DFT results

orthorhombic Li₂P₂S₆ (Pnnm, #58) | r²SCAN | formation energy -0.66 eV atom⁻¹
MgCoNi2B2 (P62) | r²SCAN | volume per atom 9.7 Å³ per atom
trigonal tantalum niobium sulfide (Ta₂NbS₆) (P3̄1m, #162) | r2SCAN+rVV10 | theoretical density 6.13 g/cm^3 | energy above the convex hull of competing phases 28 meV/atom | crystal binding energy relative to isolated atoms 5.85 eV atom⁻¹ | DOS at E_F 0.56 per eV per atom
orthorhombic Fe(OH)Cl (Cmc2₁, #36) | r²SCAN | maximum on-site magnetic moment 3.37 Bohr magnetons | magnetic polarization J 0.00 T | FM stabilisation energy against the most favourable competing order -4 meV per magnetic atom
HfCuGe2 (P4/nmm) | r²SCAN | volume per atom 16.1 Å³ per atom
orthorhombic yttrium niobium oxide (YNbO₄) (Ima2, #46) | r2SCAN+U | theoretical density 5.54 g/cm^3; vs experiment: YNbO4 (C2/c): density 5.52 g/cm³
orthorhombic RbCu₂I₂Br (Cmcm, #63) | r2SCAN+rVV10 | volume per atom 31.7 Å³ per atom
tetragonal uranium zirconium oxide (UZr₂O₆) (P4₂/nmc, #137) | r²SCAN | average voltage vs. Li down to 0.05 V 0.45 V | specific capacity for lithium down to 0.05 V 262 mAh/g | ΔV/V_0 after Li uptake to a lower cutoff of 0.05 V 49 %
tetragonal NaBS₂O₈ (I4̄, #82) | r²SCAN | computed E_g^dir 7.23 eV
BaCuZnP2 (I-4m2) | r²SCAN | formation energy -0.70 eV atom⁻¹
hexagonal potassium titanium chloride (KTiCl₃) (P6₃/mmc, #194) | r²SCAN | total magnetic moment per atom 0.00 μB/atom
orthorhombic sodium titanium chloride (Na₂TiCl₄) (Pbam, #55) | GGA-PBE | total magnetic moment per atom 0.29 μB/atom